First-principles data

formula	symmetry	case	functional	result
Y3RhAu2Zn3	P-62m	-	r²SCAN	magnitude of CQ(Au) 145 MHz; highest nuclear quadrupole resonance frequency of gold 72.3 MHz
SrMg2Au2	P4/mmm	197Au Mössbauer spectrum	r²SCAN	quadrupole splitting (QS) at the Au site -1.75 mm/s; EFG tensor eigenvalue Vzz for Au -16.5 ×10²¹ V/m²; Au quadrupolar asymmetry parameter ηQ 0.00